We ran r2SCAN meta-GGA on LaCuPdIn [R3m] (on the lattice of LaPtPdIn) and found that its phonon-induced electrical resistivity parallel to the basal plane at room temperature is 34.51 micro-ohm cm, its c-axis electron-phonon resistivity at room temperature is 134.7 micro-ohm cm, its λ_e-ph is 0.955 and its electron mean free path (EMFP) at room temperature is 3.158 nm.
When Ti₂Ge [#139] is calculated with DFT (PBEsol), the phonon-induced electrical resistivity parallel to the basal plane at room temperature is 33.23 micro-ohm cm, the c-axis electron-phonon resistivity at room temperature is 45.05 micro-ohm cm, the λ_e-ph is 0.479 and the electron mean free path (EMFP) at room temperature is 3.398 nm.
We ran r2SCAN meta-GGA on BaAu₂AgZn₂ [#164] and found that its phonon-induced electrical resistivity parallel to the basal plane at room temperature is 11.52 micro-ohm cm, its c-axis electron-phonon resistivity at room temperature is 58.48 micro-ohm cm, its λ_e-ph is 0.299 and its electron mean free path (EMFP) at room temperature is 12.39 nm.
When Ta₃In [#123] is calculated with r2SCAN meta-GGA, the phonon-induced electrical resistivity parallel to the basal plane at room temperature is 23.24 micro-ohm cm, the c-axis electron-phonon resistivity at room temperature is 45.21 micro-ohm cm, the λ_e-ph is 0.341 and the electron mean free path (EMFP) at room temperature is 6.348 nm.